Simulation summary

PBEsol run on triclinic InAu2AsS4 (space group P1, triclinic), under 2 GPa pressure (remark: without LO-TO splitting) finished: highest phonon wavenumber at q = 0 (without LO–TO splitting) = 360 cm-1